Crystal & Symmetry & Functional & Second-order elastic constant C$_{44}$ [GPa] & Poisson's ratio ν$_{H}$ in the Hill approximation & Aggregate compressional wave velocity V$_{P}$ [km/s] & Transverse acoustic velocity v$_{T}$ in polycrystalline form [km/s] & Elastic-constant Debye temperature T$_{D}$ [K] \\
\hline
rhombohedral Cd2 Hg1 Mg1 Te4 & No. 160 & PET-OMat-S (machine-learned potential) & 11.21 & 0.332 & 3.041 & 1.526 & 154.3 \\